crystal	space group	system	theory	result
tetragonal AlNbW	I4mm	constrained to the VWAl lattice	PBEsol	phonon resistivity ρph perpendicular to c at T = 300 K 38.71 μΩ·cm; e-ph resistivity at 300 K (I ∥ c) 30.57 μΩ·cm; EPC constant λ 0.542; 300 K electron mean free path 3.925 nm
tetragonal InLaNSc2	P4/mmm	-	r²SCAN	phonon resistivity ρph perpendicular to c at T = 300 K 38.73 μΩ·cm; e-ph resistivity at 300 K (I ∥ c) 47.36 μΩ·cm; EPC constant λ 0.274; 300 K electron mean free path 5.769 nm
hexagonal AsPdSr	P6_3/mmc	-	PBEsol	phonon resistivity ρph perpendicular to c at T = 300 K 27.57 μΩ·cm; 300 K electron mean free path 4.018 nm
tetragonal Mo5W	P4/mmm	-	r²SCAN	phonon resistivity ρph perpendicular to c at T = 300 K 6.048 μΩ·cm; e-ph resistivity at 300 K (I ∥ c) 6.375 μΩ·cm; EPC constant λ 0.394; 300 K electron mean free path 12.74 nm
hexagonal Al3LaPd2	P6/mmm	-	PBEsol	phonon resistivity ρph perpendicular to c at T = 300 K 17.69 μΩ·cm; e-ph resistivity at 300 K (I ∥ c) 14.49 μΩ·cm; EPC constant λ 0.442; 300 K electron mean free path 8.515 nm
tetragonal HfPdRhZn	I-4m2	constrained to the HfRhNiZn lattice	PBEsol	phonon resistivity ρph perpendicular to c at T = 300 K 29.43 μΩ·cm; e-ph resistivity at 300 K (I ∥ c) 3.742 μΩ·cm; EPC constant λ 0.187; 300 K electron mean free path 15.27 nm
hexagonal N6Nb3Ta2V	P-6m2	-	r²SCAN	phonon resistivity ρph perpendicular to c at T = 300 K 28.59 μΩ·cm; e-ph resistivity at 300 K (I ∥ c) 30.04 μΩ·cm; EPC constant λ 0.218; 300 K electron mean free path 9.591 nm
tetragonal AsNbP	P4/nmm	constrained to the HfAsP lattice	PBEsol	phonon resistivity ρph perpendicular to c at T = 300 K 37.01 μΩ·cm; e-ph resistivity at 300 K (I ∥ c) 78.33 μΩ·cm; EPC constant λ 0.728; 300 K electron mean free path 3.245 nm